dissociative splitting of B2(ads) to 2 B(ads) over Si-terminated CoSi2 (111) | RPBE//rev-vdW-DF2 (remark: not checked against measurements) | ΔEr (each adsorbed species calculated separately) 0.56 eV
surface step N2H4* + Br* → NH2NH* + HBr* on the (110) face of molybdenum | rev-vdW-DF2 (remark: not checked against measurements) | ΔEr (each adsorbed species calculated separately) 1.31 eV